Calculated properties

Calculations on triclinic HfTa2Nb2C5 [P-1, No. 2] (P-1 atomic arrangement) with AM05 (remark: doubtful: it includes the strain energy of another functional's geometry) yield an energy relative to the ordered Cm structure of -1.055 meV/atom.